Task: estimate the r²SCAN result for La-site Al (Al_La) in cubic La2O3 in Ia-3, #206 (24d site, 6-fold O coordination, mean distance 2.45 Å).
Answer: d_NN(Al–O) at q = +2 1.80 angstrom, Al dopant offset from the lattice site at q = +2 0.62 angstrom, d_NN(Al–O) at q = 0 1.86 angstrom, Al dopant offset from the lattice site at q = 0 0.30 angstrom, d_NN(Al–O) at q = -1 1.82 angstrom and Al dopant offset from the lattice site at q = -1 0.73 angstrom